Calculated properties

HgZnSn₂Sb₄ [I4̄, no. 82] by r2SCAN meta-GGA → theoretical energy gap 0.0 eV
ScGa₄N₅ [I4̄m2, no. 119], constrained to the ScAl₄N₅ lattice by DFT-LDA → theoretical energy gap 2.2 eV
CaIn₂Zn₂ [Fmmm, no. 69] by HSE06 hybrid DFT → theoretical energy gap 0.0 eV
Mg₂SeTe [R3̄m, no. 166], at p = 4 GPa by HSE06 hybrid DFT → theoretical energy gap 1.2 eV
B2 PdAl [Pm-3m], +1.2% biaxial strain in the (001) plane by HISS → theoretical energy gap 0.0 eV
Sc₂S₃ [C2/m, no. 12] by r2SCAN meta-GGA → theoretical energy gap 1.4 eV [experimental value: Sc2S3 (Fddd): band gap = 2.8 eV]
AuLiF₆ [R3̄, no. 148] by r2SCAN+SOC → theoretical energy gap 2.6 eV
Pb2Hg4Se3S3 [P1], +2% biaxial strain in the (001) plane by r2SCAN meta-GGA → theoretical energy gap 1.4 eV
HfMoZrCN₂ [Cmcm, no. 63], at p = 8 GPa by DFT (PBEsol) → theoretical energy gap 0.0 eV
Si3C [P-3m1], +3% uniaxial strain along [11-20] by DFT (PBEsol) → theoretical energy gap 0.0 eV
Hf₃VN₄ [Pmmm, no. 47] by HSE06 hybrid DFT → theoretical energy gap 0.0 eV
SrSn₄Se₅ [Immm, no. 71] by LAK → theoretical energy gap 0.5 eV